Simulation summary

| crystal | space group | method | result |
|---|---|---|---|
| ScRuSb | Pnma | r2SCAN | 5p orbital population per Sb atom (occupied states) 3.5; centroid of the occupied Sb 5p PDOS (EF = 0) -4.07 eV |
| BaZn2Se2O6Cl2 | R-3m | r2SCAN | 3p orbital population per Cl atom (occupied states) 5.7; Cl 3p-band center vs. VBM (occupied states) -1.74 eV; 2p orbital population per O atom (occupied states) 5.0; O 2p-band center vs. VBM (occupied states) -2.74 eV |
| Fe3RbP3O8F6 | C2/c | r²SCAN+U | 2p orbital population per O atom (occupied states) 5.1; O 2p-band center vs. VBM (occupied states) -4.97 eV; 2p orbital population per F atom (occupied states) 5.6; F 2p-band center vs. VBM (occupied states) -6.79 eV |
| Rh3Y3Si2 | Pnma | r2SCAN | 4d orbital population per Y atom (occupied states) 2.0; centroid of the occupied Y 4d PDOS (EF = 0) -2.35 eV; 4d orbital population per Rh atom (occupied states) 8.4; centroid of the occupied Rh 4d PDOS (EF = 0) -2.71 eV; 3p orbital population per Si atom (occupied states) 2.9; centroid of the occupied Si 3p PDOS (EF = 0) -3.37 eV |
| C32H34B2N4O4 | P-1 | r²SCAN+rVV10 | 2p orbital population per C atom (occupied states) 2.8; C 2p-band center vs. VBM (occupied states) -4.73 eV; 1s orbital population per H atom (occupied states) 0.7; H 1s-band center vs. VBM (occupied states) -5.40 eV; 2p orbital population per B atom (occupied states) 1.3; B 2p-band center vs. VBM (occupied states) -5.29 eV |
| Pd12FeTi3 | P4/mmm | r2SCAN | 3d orbital population per Ti atom (occupied states) 2.6; centroid of the occupied Ti 3d PDOS (EF = 0) -2.68 eV; 3d orbital population per Fe atom (occupied states) 6.3; centroid of the occupied Fe 3d PDOS (EF = 0) -4.23 eV; 4d orbital population per Pd atom (occupied states) 9.3; centroid of the occupied Pd 4d PDOS (EF = 0) -3.21 eV |
| TiCa2SiO6 | Fm-3m | r2SCAN | 3d orbital population per Ti atom (occupied states) 2.1; Ti 3d-band center vs. VBM (occupied states) -4.01 eV; 3p orbital population per Si atom (occupied states) 0.8; Si 3p-band center vs. VBM (occupied states) -5.47 eV; 2p orbital population per O atom (occupied states) 5.1; O 2p-band center vs. VBM (occupied states) -2.95 eV |
| Fe2MnPb8F24 | P2_1/c | r²SCAN+U | 3d orbital population per Fe atom (occupied states) 5.5; Fe 3d-band center vs. VBM (occupied states) -7.05 eV; 2p orbital population per F atom (occupied states) 5.6; F 2p-band center vs. VBM (occupied states) -4.21 eV |
| Pt2Ni4Ge | P1 | r2SCAN | 4p orbital population per Ge atom (occupied states) 3.0; centroid of the occupied Ge 4p PDOS (EF = 0) -5.04 eV |
| VGaO3 | Cmcm | r²SCAN+U | 4s orbital population per Ga atom (occupied states) 0.5; Ga 4s-band center vs. VBM (occupied states) -7.21 eV; 4p orbital population per Ga atom (occupied states) 0.7; Ga 4p-band center vs. VBM (occupied states) -5.28 eV; 3d orbital population per V atom (occupied states) 3.1; V 3d-band center vs. VBM (occupied states) -2.01 eV |
| Pt6RhFe | P4/mmm | r2SCAN | 3d orbital population per Fe atom (occupied states) 6.4; centroid of the occupied Fe 3d PDOS (EF = 0) -3.99 eV; 4d orbital population per Rh atom (occupied states) 8.2; centroid of the occupied Rh 4d PDOS (EF = 0) -2.52 eV; 5d orbital population per Pt atom (occupied states) 8.9; centroid of the occupied Pt 5d PDOS (EF = 0) -3.63 eV |
| ZnLa5Se4 | I4/m | r²SCAN+rVV10 | 5d orbital population per La atom (occupied states) 2.2; centroid of the occupied La 5d PDOS (EF = 0) -2.53 eV; 4f orbital population per La atom (occupied states) 0.2; centroid of the occupied La 4f PDOS (EF = 0) -2.30 eV; 3d orbital population per Zn atom (occupied states) 9.9; centroid of the occupied Zn 3d PDOS (EF = 0) -7.06 eV |
| CaAgZn5 | Pnma | r2SCAN | 4d orbital population per Ag atom (occupied states) 9.9; centroid of the occupied Ag 4d PDOS (EF = 0) -5.05 eV; 3d orbital population per Zn atom (occupied states) 10; centroid of the occupied Zn 3d PDOS (EF = 0) -7.64 eV |
| AgSrSF | P4/nmm | r2SCAN | 4d orbital population per Ag atom (occupied states) 9.8; Ag 4d-band center vs. VBM (occupied states) -3.45 eV; 3p orbital population per S atom (occupied states) 5.2; S 3p-band center vs. VBM (occupied states) -2.18 eV; 2p orbital population per F atom (occupied states) 5.8; F 2p-band center vs. VBM (occupied states) -4.93 eV |
| C30H44P2PtS2 | P-1 | r²SCAN+rVV10 | 5d orbital population per Pt atom (occupied states) 8.7; Pt 5d-band center vs. VBM (occupied states) -2.81 eV; 2p orbital population per C atom (occupied states) 3.3; C 2p-band center vs. VBM (occupied states) -5.58 eV; 3p orbital population per P atom (occupied states) 2.9; 1s orbital population per H atom (occupied states) 0.7 |
| Cr2FePbF8 | P-1 | r²SCAN+U | 3d orbital population per Cr atom (occupied states) 4.3; Cr 3d-band center vs. VBM (occupied states) -1.27 eV; 2p orbital population per F atom (occupied states) 5.7; F 2p-band center vs. VBM (occupied states) -5.47 eV |
| ScZrGa2 | Amm2 | r2SCAN | 4p orbital population per Ga atom (occupied states) 2.5; centroid of the occupied Ga 4p PDOS (EF = 0) -2.25 eV |
| In2AsSe | R-3m | r2SCAN | 5s orbital population per In atom (occupied states) 1.2; centroid of the occupied In 5s PDOS (EF = 0) -5.17 eV; 5p orbital population per In atom (occupied states) 1.5; 4s orbital population per As atom (occupied states) 1.6; centroid of the occupied As 4s PDOS (EF = 0) -10.80 eV; 4p orbital population per As atom (occupied states) 3.7 |
| Sn2Na3ClF6 | R-3c | r2SCAN | 5s orbital population per Sn atom (occupied states) 1.6; Sn 5s-band center vs. VBM (occupied states) -3.52 eV; 5p orbital population per Sn atom (occupied states) 1.0; Sn 5p-band center vs. VBM (occupied states) -3.05 eV; 3p orbital population per Cl atom (occupied states) 5.6; Cl 3p-band center vs. VBM (occupied states) -1.38 eV |
| La2Ni5C3 | P4/mbm | r2SCAN | 2p orbital population per C atom (occupied states) 3.4; centroid of the occupied C 2p PDOS (EF = 0) -5.12 eV |
| WInSrBaO6 | C2/c | r²SCAN+U | 5p orbital population per Ba atom (occupied states) 5.9; Ba 5p-band center vs. VBM (occupied states) -12.52 eV; 5s orbital population per In atom (occupied states) 0.5; In 5s-band center vs. VBM (occupied states) -7.70 eV; 5p orbital population per In atom (occupied states) 0.7; In 5p-band center vs. VBM (occupied states) -5.57 eV |
| AgCs3Si4 | Pmmn | r2SCAN | 5p orbital population per Cs atom (occupied states) 6.0; Cs 5p-band center vs. VBM (occupied states) -9.35 eV; 4d orbital population per Ag atom (occupied states) 9.8; Ag 4d-band center vs. VBM (occupied states) -4.25 eV; 3p orbital population per Si atom (occupied states) 3.1; Si 3p-band center vs. VBM (occupied states) -1.80 eV |
| Magnéli phase Ti7O13 | - | r²SCAN+U | 3d orbital population per Ti atom (occupied states) 1.9; Ti 3d-band center vs. VBM (occupied states) -5.30 eV; 2p orbital population per O atom (occupied states) 4.9; O 2p-band center vs. VBM (occupied states) -5.03 eV |
| Pt2CuNa2O6 | C2/m | r²SCAN+U | 3d orbital population per Cu atom (occupied states) 9.2; Cu 3d-band center vs. VBM (occupied states) -3.43 eV; 5d orbital population per Pt atom (occupied states) 7.7; Pt 5d-band center vs. VBM (occupied states) -3.52 eV; 2p orbital population per O atom (occupied states) 5.0; O 2p-band center vs. VBM (occupied states) -3.53 eV |
| KHg(OCN)3 | Pnma | r2SCAN | 3p orbital population per K atom (occupied states) 6.0; K 3p-band center vs. VBM (occupied states) -11.59 eV; 5d orbital population per Hg atom (occupied states) 9.8; Hg 5d-band center vs. VBM (occupied states) -5.09 eV; 2p orbital population per C atom (occupied states) 1.8; C 2p-band center vs. VBM (occupied states) -5.09 eV |
| MoCr2PtN | P4/mmm | r2SCAN | 4d orbital population per Mo atom (occupied states) 5.0; centroid of the occupied Mo 4d PDOS (EF = 0) -3.13 eV; 3d orbital population per Cr atom (occupied states) 4.8; centroid of the occupied Cr 3d PDOS (EF = 0) -2.54 eV; 5d orbital population per Pt atom (occupied states) 8.9; centroid of the occupied Pt 5d PDOS (EF = 0) -3.99 eV |
| SrCrP2O8 | P-1 | r²SCAN+U | 3d orbital population per Cr atom (occupied states) 4.0; Cr 3d-band center vs. VBM (occupied states) -3.33 eV; 3p orbital population per P atom (occupied states) 1.0; P 3p-band center vs. VBM (occupied states) -5.41 eV; 2p orbital population per O atom (occupied states) 5.0; O 2p-band center vs. VBM (occupied states) -3.26 eV |
| C9H21Cl2N3OPt | P-1 | r²SCAN+rVV10 | 2p orbital population per C atom (occupied states) 2.9; C 2p-band center vs. VBM (occupied states) -5.48 eV; 2p orbital population per O atom (occupied states) 4.7; O 2p-band center vs. VBM (occupied states) -3.61 eV; 3p orbital population per Cl atom (occupied states) 5.5; Cl 3p-band center vs. VBM (occupied states) -2.64 eV |
| Na2TlIn6 | R-3m | r2SCAN | 6s orbital population per Tl atom (occupied states) 1.6; centroid of the occupied Tl 6s PDOS (EF = 0) -5.50 eV; 6p orbital population per Tl atom (occupied states) 1.5; centroid of the occupied Tl 6p PDOS (EF = 0) -3.67 eV; 5s orbital population per In atom (occupied states) 1.2; centroid of the occupied In 5s PDOS (EF = 0) -5.22 eV |
| Pd2BaSb2 | I4/mmm | r²SCAN+rVV10 | 5p orbital population per Sb atom (occupied states) 3.7; centroid of the occupied Sb 5p PDOS (EF = 0) -3.24 eV |
| Co2NdGe2 | I4/mmm | r2SCAN | 5d orbital population per Nd atom (occupied states) 2.3; centroid of the occupied Nd 5d PDOS (EF = 0) -2.64 eV; 3d orbital population per Co atom (occupied states) 7.9; centroid of the occupied Co 3d PDOS (EF = 0) -1.93 eV; 4s orbital population per Ge atom (occupied states) 1.4; centroid of the occupied Ge 4s PDOS (EF = 0) -9.21 eV |
| V4OF11 | P1 | r²SCAN+U | 3d orbital population per V atom (occupied states) 2.9; V 3d-band center vs. VBM (occupied states) -2.98 eV; 2p orbital population per O atom (occupied states) 4.6; O 2p-band center vs. VBM (occupied states) -4.03 eV; 2p orbital population per F atom (occupied states) 5.6; F 2p-band center vs. VBM (occupied states) -5.17 eV |